compound; symmetry; system; functional; remark; E_form [eV]
ordered GaP0.5As0.5; R3m, no. 160; neutral arsenic self-interstitial (As_{i}), 32-atom cell, from the pure elements; MACE-MPA-0 (machine-learned potential); -; 3.1
Cd6SSe5; R3, no. 146; neutral missing cadmium atom (V_{Cd}) (site 4 of 4), 24-atom cell, from the pure elements; SevenNet-l3i5+D3(BJ) (machine-learned potential); -; 2.9
CsGeBr2I; Pm, no. 6; neutral bromine self-interstitial (Br_{i}), 30-atom cell, from the pure elements; r²SCAN; doubtful: it includes the strain energy of another functional's geometry; -0.2
PbCdSSe; R3m, no. 160; neutral oxygen interstitial defect (O_{i}), 28-atom cell, from the pure elements; GGA-PBEsol; doubtful: it includes the strain energy of another functional's geometry; -0.7
WP; P-6m2, no. 187; neutral missing phosphorus atom (V_{P}), 36-atom cell, W-rich; PET-OMat-S (machine-learned potential); -; 1.8
BaEuSi4; P-3m1, no. 164; neutral carbon interstitial defect (C_{i}), 24-atom cell, from the pure elements; SevenNet-l3i5 (machine-learned potential); -; 1.5
ordered Hf0.5Ti0.5Si2; P2/c, no. 13; neutral missing titanium atom (V_{Ti}), 24-atom cell, from the pure elements; r²SCAN+rVV10; doubtful: it includes the strain energy of another functional's geometry; 4.4
Sb2Te3; Pnma, no. 62; neutral missing tellurium atom (V_{Te}) (site 3 of 3), 40-atom cell, Te-rich; PBE+D3(BJ); -; 1.4